Calculated properties

YAgSn intermetallic (space group P6₃mc), geometry optimized at the r²SCAN level / r2SCAN + SOC / specific Sharvin conductance, (0001) plane 0.0620 ×10¹⁵ S/m² / specific Sharvin conductance, (10-10) plane 0.0991 ×10¹⁵ S/m² / specific Sharvin conductance, (11-20) plane 0.102 ×10¹⁵ S/m² / specific Sharvin conductance, (10-11) plane 0.0930 ×10¹⁵ S/m²
Pd3B (space group Pnma), r2SCAN structure, axes c < a < b / PBEsol / specific Sharvin conductance, (001) plane 0.610 ×10¹⁵ S/m² / specific Sharvin conductance, (100) plane 0.438 ×10¹⁵ S/m² / specific Sharvin conductance, (010) plane 0.608 ×10¹⁵ S/m² / specific Sharvin conductance, (110) plane 0.520 ×10¹⁵ S/m² / specific Sharvin conductance, (101) plane 0.556 ×10¹⁵ S/m² / specific Sharvin conductance, (011) plane 0.629 ×10¹⁵ S/m²
CaAuBi (space group P63mc), r2SCAN structure / LAK (remark: without dispersion, so weakly bound layers or chains may lie too far apart; its Fermi surface is small, so slight doping could change this greatly) / specific Sharvin conductance, (0001) plane 0.0268 ×10¹⁵ S/m² / specific Sharvin conductance, (10-10) plane 0.0425 ×10¹⁵ S/m² / specific Sharvin conductance, (11-20) plane 0.0422 ×10¹⁵ S/m² / specific Sharvin conductance, (10-11) plane 0.0394 ×10¹⁵ S/m²
Lu₅NiPb₃ intermetallic (space group P6₃/mcm), geometry optimized at the r²SCAN level / HSE06 / specific Sharvin conductance, (0001) plane 0.397 ×10¹⁵ S/m² / specific Sharvin conductance, (10-10) plane 0.263 ×10¹⁵ S/m² / specific Sharvin conductance, (11-20) plane 0.263 ×10¹⁵ S/m² / specific Sharvin conductance, (10-11) plane 0.349 ×10¹⁵ S/m²
hafnium copper silicide (Hf₂CuSi₄) (space group Cmcm), at the r2SCAN equilibrium geometry, lattice constants ordered c < a < b / LAK / specific Sharvin conductance, (001) plane 0.368 ×10¹⁵ S/m² / specific Sharvin conductance, (100) plane 0.420 ×10¹⁵ S/m² / specific Sharvin conductance, (010) plane 0.177 ×10¹⁵ S/m² / specific Sharvin conductance, (110) plane 0.418 ×10¹⁵ S/m² / specific Sharvin conductance, (101) plane 0.355 ×10¹⁵ S/m² / specific Sharvin conductance, (011) plane 0.368 ×10¹⁵ S/m²
molybdenum sulfide (Mo₃S₄) (space group R-3), geometry optimized at the r²SCAN level / r2SCAN / specific Sharvin conductance, (0001) plane 0.223 ×10¹⁵ S/m² / specific Sharvin conductance, (10-10) plane 0.204 ×10¹⁵ S/m² / specific Sharvin conductance, (11-20) plane 0.205 ×10¹⁵ S/m² / specific Sharvin conductance, (10-11) plane 0.211 ×10¹⁵ S/m²
Os₃Sn₇ intermetallic (space group Im-3m), geometry optimized at the r²SCAN level / PBEsol / specific Sharvin conductance, (001) plane 0.312 ×10¹⁵ S/m² / specific Sharvin conductance, (110) plane 0.311 ×10¹⁵ S/m² / specific Sharvin conductance, (111) plane 0.318 ×10¹⁵ S/m²
Lu₅Si₃C (space group P6₃/mcm), geometry optimized at the r²SCAN level / r2SCAN + SOC / specific Sharvin conductance, (0001) plane 0.392 ×10¹⁵ S/m² / specific Sharvin conductance, (10-10) plane 0.189 ×10¹⁵ S/m² / specific Sharvin conductance, (11-20) plane 0.188 ×10¹⁵ S/m² / specific Sharvin conductance, (10-11) plane 0.330 ×10¹⁵ S/m²
MnP-type PdSi (space group Pnma) / HSE06 (remark: not checked against measurements) / specific Sharvin conductance, (001) plane 0.455 ×10¹⁵ S/m² / specific Sharvin conductance, (100) plane 0.613 ×10¹⁵ S/m² / specific Sharvin conductance, (010) plane 0.505 ×10¹⁵ S/m² / specific Sharvin conductance, (110) plane 0.550 ×10¹⁵ S/m² / specific Sharvin conductance, (101) plane 0.582 ×10¹⁵ S/m² / specific Sharvin conductance, (011) plane 0.509 ×10¹⁵ S/m²
YAlSi (space group Cmcm), r2SCAN structure, axes a < c < b / PBEsol / specific Sharvin conductance, (111) plane 0.437 ×10¹⁵ S/m²
LaCuSi (space group P63/mmc), r2SCAN structure / PBEsol / specific Sharvin conductance, (0001) plane 0.134 ×10¹⁵ S/m² / specific Sharvin conductance, (10-10) plane 0.271 ×10¹⁵ S/m² / specific Sharvin conductance, (11-20) plane 0.268 ×10¹⁵ S/m² / specific Sharvin conductance, (10-11) plane 0.260 ×10¹⁵ S/m²
rutile tantalum(IV) oxide, geometry optimized at the r²SCAN level / r2SCAN + SOC (remark: the lattice has imaginary phonons at 295 K in one or more functionals) / specific Sharvin conductance, (001) plane 0.886 ×10¹⁵ S/m² / specific Sharvin conductance, (100) plane 0.360 ×10¹⁵ S/m² / specific Sharvin conductance, (110) plane 0.369 ×10¹⁵ S/m² / specific Sharvin conductance, (101) plane 0.816 ×10¹⁵ S/m² / specific Sharvin conductance, (111) plane 0.768 ×10¹⁵ S/m²
Cu₂ZrIn intermetallic (space group Fm-3m), geometry optimized at the r²SCAN level / r2SCAN + SOC / specific Sharvin conductance, (001) plane 0.534 ×10¹⁵ S/m² / specific Sharvin conductance, (110) plane 0.566 ×10¹⁵ S/m² / specific Sharvin conductance, (111) plane 0.603 ×10¹⁵ S/m²
Hg₃Tl intermetallic (space group Pm-3m), geometry optimized at the r²SCAN level / LAK / specific Sharvin conductance, (001) plane 0.505 ×10¹⁵ S/m² / specific Sharvin conductance, (110) plane 0.513 ×10¹⁵ S/m² / specific Sharvin conductance, (111) plane 0.522 ×10¹⁵ S/m²
CrB-type vanadium monoboride, at the r2SCAN equilibrium geometry, lattice constants ordered c < a < b / LAK / specific Sharvin conductance, (001) plane 0.597 ×10¹⁵ S/m² / specific Sharvin conductance, (100) plane 0.463 ×10¹⁵ S/m² / specific Sharvin conductance, (010) plane 0.586 ×10¹⁵ S/m² / specific Sharvin conductance, (110) plane 0.481 ×10¹⁵ S/m² / specific Sharvin conductance, (101) plane 0.528 ×10¹⁵ S/m² / specific Sharvin conductance, (011) plane 0.597 ×10¹⁵ S/m²
lanthanum bismuth nitride (La₂BiN) (space group P4/nmm), geometry optimized at the r²SCAN level / r2SCAN + SOC (remark: without dispersion, so weakly bound layers or chains may lie too far apart; its Fermi surface is small, so slight doping could change this greatly; it has a gap, or nearly one, in some functional, so may be no metal) / specific Sharvin conductance, (001) plane 0.0239 ×10¹⁵ S/m² / specific Sharvin conductance, (100) plane 0.0336 ×10¹⁵ S/m² / specific Sharvin conductance, (110) plane 0.0352 ×10¹⁵ S/m² / specific Sharvin conductance, (101) plane 0.0325 ×10¹⁵ S/m² / specific Sharvin conductance, (111) plane 0.0342 ×10¹⁵ S/m²
ScZn₂ intermetallic (space group P6₃/mmc), geometry optimized at the r²SCAN level / LAK / specific Sharvin conductance, (0001) plane 0.412 ×10¹⁵ S/m² / specific Sharvin conductance, (10-10) plane 0.501 ×10¹⁵ S/m² / specific Sharvin conductance, (11-20) plane 0.504 ×10¹⁵ S/m² / specific Sharvin conductance, (10-11) plane 0.491 ×10¹⁵ S/m²
Sc3MgRu2 (space group P4/mmm) / r2SCAN (remark: not checked against measurements) / specific Sharvin conductance, (001) plane 0.564 ×10¹⁵ S/m² / specific Sharvin conductance, (100) plane 0.524 ×10¹⁵ S/m² / specific Sharvin conductance, (110) plane 0.596 ×10¹⁵ S/m² / specific Sharvin conductance, (101) plane 0.573 ×10¹⁵ S/m² / specific Sharvin conductance, (111) plane 0.611 ×10¹⁵ S/m² / mean ballistic G/A, averaged over all planes 0.612 ×10¹⁵ S/m²
Hf₂Ni₂Sn intermetallic (space group P4₂/mnm), geometry optimized at the r²SCAN level / LAK / specific Sharvin conductance, (001) plane 0.290 ×10¹⁵ S/m² / specific Sharvin conductance, (100) plane 0.225 ×10¹⁵ S/m² / specific Sharvin conductance, (110) plane 0.215 ×10¹⁵ S/m² / specific Sharvin conductance, (101) plane 0.269 ×10¹⁵ S/m² / specific Sharvin conductance, (111) plane 0.258 ×10¹⁵ S/m²
FeB-type PtY, crystal structure from r²SCAN, cell edges b, c, a in order of increasing length / PBEsol / specific Sharvin conductance, (111) plane 0.472 ×10¹⁵ S/m²
HfRuSb (space group F-43m), r2SCAN structure / r2SCAN + SOC / specific Sharvin conductance, (001) plane 0.720 ×10¹⁵ S/m² / specific Sharvin conductance, (110) plane 0.694 ×10¹⁵ S/m² / specific Sharvin conductance, (111) plane 0.690 ×10¹⁵ S/m²
LaRhIn₅ intermetallic (space group P4/mmm), geometry optimized at the r²SCAN level / LAK / specific Sharvin conductance, (001) plane 0.308 ×10¹⁵ S/m² / specific Sharvin conductance, (100) plane 0.390 ×10¹⁵ S/m² / specific Sharvin conductance, (110) plane 0.424 ×10¹⁵ S/m² / specific Sharvin conductance, (101) plane 0.383 ×10¹⁵ S/m² / specific Sharvin conductance, (111) plane 0.405 ×10¹⁵ S/m²
Zr₂Al₃ intermetallic (space group Fdd2), at the r2SCAN equilibrium geometry, lattice constants ordered c < a < b / PBEsol / specific Sharvin conductance, (111) plane 0.428 ×10¹⁵ S/m²
HfBi₂ intermetallic (space group Pnnm), at the r2SCAN equilibrium geometry, lattice constants ordered c < a < b / r2SCAN + SOC (remark: without dispersion, so weakly bound layers or chains may lie too far apart) / specific Sharvin conductance, (111) plane 0.0923 ×10¹⁵ S/m²